{"formula": "Sr2PbF6", "sg": "Immm", "xc": "HSE06+BSE", "binding energy of the first direct exciton [eV]": 1.551, "energy of the lowest optically active exciton [eV]": 5.119, "refractive index at λ = 589 nm from the Bethe–Salpeter equation": 1.714}
{"formula": "Mo3Si4Zr2", "sg": "#14", "case": "(010) surface plane, 13.4 Å thin film", "xc": "DFT (PBEsol)", "DOS within ~0.2 eV of E_F [states/eV per atom]": 0.608}
{"formula": "Fe4Pt3Pd", "sg": "P4/mmm", "case": "neutral Pt-on-Fe antisite, 32-atom cell", "xc": "r2SCAN meta-GGA", "DOS within ~0.4 eV of E_F [states/eV per atom]": 0.609, "spin polarization near the Fermi level [%]": -53.76, "net spin magnetization integrated over the cell [μB]": 54.38, "maximum local spin moment [μB]": 3.354}
{"formula": "SSb2SeTe", "sg": "#12", "xc": "r2SCAN+D3(BJ)", "average distance between Sb and its 6 nearest neighbours [Å]": 2.885}
{"formula": "Al2C5Si2Zr2", "sg": "#166", "case": "neutral antisite Si on the Zr sublattice, simulation box of 33 atoms", "xc": "r2SCAN meta-GGA", "DOS within ~0.4 eV of E_F [states/eV per atom]": 0.145}
{"formula": "ordered Mg0.75Cd0.25Se0.25Te0.75", "sg": "#38", "xc": "DFT (PBEsol)", "directionally averaged hole effective mass (harmonic mean) [m0]": 0.389, "polycrystalline shear modulus in the Voigt-Reuss-Hill approximation [GPa]": 12.66, "E_Hill [GPa]": 34.35, "highest phonon frequency at q = 0 for the cell used in the calculation [cm-1]": 284.6, "alloy formation enthalpy from the Amm2 parent compounds Cd4SeTe3 and Mg4SeTe3 [meV/atom]": 11.77, "isotropic Poisson ratio (VRH)": 0.356}
{"formula": "Al6AuPd5", "sg": "#10", "case": "(001) surface plane, 19.5 Å thin film", "xc": "HSEsol", "calculated band gap [eV]": 0.00}
{"formula": "HfPdSi", "sg": "#62", "case": "Ni atom occupying a Pd lattice site, 25% Ni doping", "xc": "r2SCAN meta-GGA", "cell parameter a [Å]": 6.537, "b-axis lattice constant [Å]": 3.838, "cell parameter along the c axis [Å]": 7.479, "average distance from the impurity site to the 12 nearest atoms [Å]": 2.762, "relative change in volume per atom [%]": -2.410}